Calculations on NaY2Al3Hf2O12 (I41/acd) (element: Al) with GIPAW in r2SCAN-L, on the structure from r2SCAN yield an average ²⁷Al chemical shift of 63 ppm and a maximum ²⁷Al CSA span Ω of 11 ppm.